Simulation summary

Crystal, Space group, System, Theory, Result
SrAg2In5, #71, -, DFT (r2SCAN), field gradient Vzz (Sr) 2.68 ×10²¹ V/m²; field gradient's asymmetry (Sr) 0.24; quadrupole coupling size (Sr) 19.8 MHz; highest NQR line (Sr) 3.28 MHz; field gradient Vzz (Ag) 2.67 ×10²¹ V/m²; field gradient's asymmetry (Ag) 0.97
YCrO4F, #12, -, r2SCAN with spin–orbit coupling, valence spin splitting 0.00 meV; valence spin splitting coefficient α 0.00 eV Å; conduction spin splitting 0.00 meV; conduction spin splitting coefficient α 0.00 eV Å
ErIrGe, #62, -, DFT (r2SCAN), field gradient Vzz (Ge) 4.45 ×10²¹ V/m²; field gradient's asymmetry (Ge) 0.53; quadrupole coupling size (Ge) 21.1 MHz; highest NQR line (Ge) 3.44 MHz
Ca2Au3Bi, Pmm2, -, DFT (r2SCAN), states at the Fermi level per eV per atom of its element (Ca 3d) 0.31; states at the Fermi level per eV per atom of its element (Au 5d) 0.049; states at the Fermi level per eV per atom of its element (Bi 6s) 0.026; states at the Fermi level per eV per atom of its element (Bi 6p) 0.45
Co2Ni4Cu, R-3m, -, DFT (r2SCAN), formation energy 0.02 eV/atom
Sr2In5Sn4, C2/m, 119Sn Mössbauer spectrum, DFT (r2SCAN), mean isomer shift against CaSnO3 or SnO2 2.33 mm/s
Cu4PbP10, #160, -, DFT (r2SCAN), r2SCAN gap without the coupling 0.60 eV
CaZn2Al2, #139, -, DFT (r2SCAN), shear modulus 42.2 GPa; Young's modulus 105 GPa; Poisson ratio 0.25; density 3.93 g/cm³; hydrostatic bulk modulus 68.7 GPa; universal anisotropy index 0.30
ScFe4Zn, F-43m, -, DFT (r2SCAN), colour CIELAB (L*) 79; colour CIELAB (a*) -1; colour CIELAB (b*) 4; colour CIELAB (C*) 4
La2Au2Si3, #63, -, DFT (r2SCAN), states at the Fermi level 0.24 per eV per atom
CaPd3S4, #223, -, DFT (r2SCAN), absorption of a small sphere in water (400 to 700 nm) 15 μm²/μm³; absorption of a small sphere in water (700 to 1350 nm) 3.6 μm²/μm³
C10H10N4O6, #43, -, r2SCAN+rVV10 shifted to the HSE06 gap, refractive index at 589 nm (along a) 1.98; refractive index at 589 nm (along b) 1.87; refractive index at 589 nm (along c) 1.53
Li2NiMn3O8, P4332, -, r2SCAN+U, shear modulus 74.6 GPa; Young's modulus 190 GPa; Poisson ratio 0.27; density 4.45 g/cm³; hydrostatic bulk modulus 138 GPa; universal anisotropy index 0.36
KCuCl2F, I4/mcm, -, DFT (r2SCAN), energy above hull 21 meV/atom; cohesive energy 3.33 eV/atom; density 3.17 g/cm³
MgHfZnIn, #47, -, DFT (r2SCAN), states at the Fermi level 0.32 per eV per atom
Sc3AsO7, #20, -, DFT (r2SCAN), elastic constant (C44) 123 GPa; elastic constant (C55) 146 GPa; elastic constant (C66) 78.3 GPa